- orthorhombic W-Pt-Pd compound W₂PtPd₃ in Pmm2: DFT (PBEsol) formation energy -0.20 eV atom⁻¹
- monoclinic Hf₂Ge₃SiN₈ in Cm, substitutional Sb on the Ge site (3-fold site), 1 in 6: r2SCAN meta-GGA substitutional energy 2.00 eV
- orthorhombic SnLi₈GeO₈ in Amm2: DFT (PBEsol) volume 10.0 Å³/atom
- Ti3Nb in Amm2: DFT (PBEsol) formation energy 0.04 eV atom⁻¹
- orthorhombic Ag₃TeSe₄ in Pmn2₁: MACE-MPA-0 (machine-learned potential) volume 28.9 Å³/atom
- half-Heusler NiMnSb in F-43m, (110) surface, 10.3 Å film: DFT (PBEsol) WF 4.51 eV
- tetragonal U₃Al₂Si₃ (uranium aluminum silicide) in I4cm, substitutional Nb on the U site (10-fold site), 1 in 12: SevenNet-0 (machine-learned potential) substitutional energy -0.74 eV
- tetragonal Ta-Rh-Co-Zn compound TaRhCoZn in I-4m2, (100) surface, 6.0 Å film: DFT (PBEsol) specific surface energy 2.66 J/m²
- tetragonal Sc₂Ti₂CBi₂ in I4/mmm, (001) surface, 7.4 Å film: PBEsol+DMFT largest local d moment surviving at long times in the paramagnet 0.337 μ_B, largest instantaneous d-shell magnetic moment 1.645 μ_B, quasiparticle mass enhancement 1.219
- Ti3Ag2Al in P4/mmm: DFT (PBEsol) volume 16.1 Å³/atom
- monoclinic Na₂KPO₃S in Cm, neutral S vacancy, 32-atom cell: HSE12 calculated widest band gap in the vicinity of the Fermi level 3.818 eV, calculated HOMO-LUMO energy gap ΔEHL 3.818 eV
- MgAu8Ga2 in P-1, neutral Ga-on-Au antisite (site 4 of 4), 33-atom cell, from the pure elements: PET-OMat-S (machine-learned potential) E_f 0.03 eV
- tetragonal Ra-Mn-Bi compound RaMn₂Bi₂ in I4/mmm: r2SCAN meta-GGA largest local magnetic moment (spin contribution) 4.104 μ_B
- rock-salt GaTe in Fm-3m, (110) surface, 6.1 Å film: TASK (remark: doubtful) WF 4.52 eV
- monoclinic Co-Pd compound CoPd₂ in C2/m, (100) surface, 9.7 Å film: HISS (remark: doubtful: it includes the strain energy of another functional's geometry) specific surface energy 1.57 J/m²
- hexagonal CsRbY₂Se₄ (cesium rubidium yttrium selenide) in P-6m2: mBEEF (remark: doubtful: it includes the strain energy of another functional's geometry) formation energy -1.96 eV atom⁻¹
- rhombohedral Sc₂Ag₂C (scandium silver carbide) in R-3m, (11-20) surface, 9.7 Å film: MVS D(E) averaged from about 0.2 eV below to about 0.2 eV above EF 0.495 states/eV per atom
- trigonal VCl₃ (vanadium chloride) in P-31m: rVV10 D(E) averaged from about 0.4 eV below to about 0.4 eV above EF 0.755 states/eV per atom, spin polarization near the Fermi level 100 %, largest local magnetic moment (spin contribution) 1.791 μ_B
- rhombohedral Au-In-Sn compound Au₂InSn in R3m: PET-OMat-S (machine-learned potential) volume 23.9 Å³/atom
- tetragonal Sr₅Au₄Ge (strontium gold germanide) in P4/mmm, substitutional La on the Sr site (site 3 of 3), 1 in 20: HSE06 hybrid DFT D(E) averaged from about 0.4 eV below to about 0.4 eV above EF 0.509 states/eV per atom
- La2NiZnO6 in C2/m, neutral Ni vacancy, 40-atom cell: r2SCAN meta-GGA (remark: doubtful: the moment doesn't fit the electron count, so bands are partly filled on this k-mesh) cell spin magnetic moment 3.857 μ_B, largest local magnetic moment (spin contribution) 0.465 μ_B
- Ca-Mg-Cu compound CaMg₂Cu₄, film, in (100) orientation,, about 13 Å thick (on the ordered crystal's own axes): HSE06 hybrid DFT D(E) averaged from about 0.2 eV below to about 0.2 eV above EF 0.345 states/eV per atom
- tetragonal Mg-Ga compound Mg₂Ga₅ in I4/mmm, neutral Ga vacancy (8-fold site), 28-atom cell: r2SCAN meta-GGA mean outward NN displacement Δr around the defect -0.053 Å, maximum host-atom displacement Δr_max 0.194 Å
- orthorhombic Y₂Ge₃ (yttrium germanide) in Immm, neutral Ge vacancy (9-fold site), 25-atom cell: DFT (PBEsol) D(E) averaged from about 0.4 eV below to about 0.4 eV above EF 0.393 states/eV per atom
- MgCdZn6S8 in P-42m, neutral Zn vacancy (site 1 of 3), 32-atom cell: SOGGA (remark: doubtful: the moment doesn't fit the electron count, so bands are partly filled on this k-mesh) cell spin magnetic moment 1.174 μ_B, largest local magnetic moment (spin contribution) 0.168 μ_B
- monoclinic SnSi₄ (tin silicide) in Cm, substitutional B on the Si site (site 2 of 5), 1 in 24: r2SCAN meta-GGA (remark: doubtful) substitutional energy 0.73 eV
- MnAu2Ag6 in C2/m, (001) surface, 12.1 Å film: r2SCAN meta-GGA specific surface energy 0.98 J/m²
- antiferrodistortive TiSrO₃, substitutional Bi on the Sr site, 1 in 8: WC (remark: doubtful: it includes the strain energy of another functional's geometry) substitutional energy 5.84 eV
- orthorhombic Fe₃C (iron carbide) in Pnma: r2SCAN meta-GGA net magnetic moment μ 1.59 Bohr magnetons per atom [experimental value: saturation moment per atom 1.2 μB (cementite, 291 K, average per Fe atom at 18 C)]
- rhombohedral MgCd₂ZnS₄ (magnesium cadmium zinc sulfide) in R3m, (11-20) surface, 8.0 Å film: GAM (remark: doubtful: it includes the strain energy of another functional's geometry) specific surface energy 0.40 J/m²
- tetragonal Fe-Pt-Cu compound FePt₆Cu in P4/mmm, substitutional Zn on the Cu site, 1 in 4: SOGGA (remark: doubtful: it includes the strain energy of another functional's geometry) substitutional energy -0.88 eV
- Hf2MoPtSi2 in Pmn21: r2SCAN+rVV10 D(E) averaged from about 0.4 eV below to about 0.4 eV above EF 0.511 states/eV per atom